DFT results

| formula | space group | functional | remark | mixing energy relative to Au4Al and Ag4Al in the I4/m structure [meV atom⁻¹] |
|---|---|---|---|---|
| Ag2Au2Al | C2/m | r²SCAN | doubtful: the cell and its end members may not have kept one structure | -50.24 |